Simulation summary

HSE06+D3 gives O6 Se1 W1 (#14) a calculated electronic band gap of 4.05 eV.

HSE06 gives O47 Si24 (#3) a calculated electronic band gap of 6.54 eV.

r2SCAN predicts that PtGe2 (Pnnm) has a mean E_vac for a set of vacancies of 1.68 eV.

r2SCAN predicts that Au1 La15 O24 (#2) has a mean atomic volume of 18.1 A^3/atom.

r2SCAN+rVV10 gives Cl3 Ge1 H4 N1 (#33) a calculated electronic band gap of 3.31 eV.

r2SCAN predicts that Al2 Tc1 (#139) has a formation energy from the elements of -0.45 eV/atom.

HSE06 gives ilmenite MgSnO3 (element: H) an average binding energy of interstitial H of -0.01 eV, a ΔV/V_0 on H insertion of 65.1 % and a calculated bandgap of the H-filled structure of 1.68 eV.

r2SCAN gives an interstitial H atom (H_i) in In2 Te9 Zn7 (#156) a binding energy E_b of one inserted H atom of -0.57 eV, a volume occupied by a single inserted H atom of 1.4 Å³ and a change in the cell's net magnetic moment due to a single hydrogen interstitial of 0.00 μ_B.

r2SCAN predicts that the (110) Al1 Hf1 Ni1 surface (#74) (spin polarisation off) has a work function of 3.82 eV.

r2SCAN gives Cs2NdScTe4 (Pmma) a shear modulus G of 17 GPa and a Young modulus of 42 GPa.

r2SCAN+rVV10 gives Na2Zr3O2N2 (P-3m1) a mass density of 4.97 g/cm³, a decomposition energy (negative if stable) of 78 meV/atom, an atomization energy per atom of 6.05 eV/atom and an electronic DOS g(E_F) of 0.30 per eV per atom.

r2SCAN predicts that WMo4Si3 (I4/mcm) has a shear modulus G of 133 GPa and a Young modulus of 342 GPa.

r2SCAN gives MgZnAl2As2Te2 (P-421m) a shear modulus G of 28 GPa and a Young modulus of 71 GPa.

r2SCAN gives HfTa2N2 (R-3m) a mass density of 14.92 g/cm³, a decomposition energy (negative if stable) of 100 meV/atom, an atomization energy per atom of 7.66 eV/atom and an electronic DOS g(E_F) of 0.37 per eV per atom.

r2SCAN gives La3 P1 Te2 (#71) a mean atomic volume of 32.0 A^3/atom.

r2SCAN+rVV10 gives Ag1 Ba2 Bi1 O6 (#225) a shear modulus G of 41 GPa and a Young modulus of 110 GPa.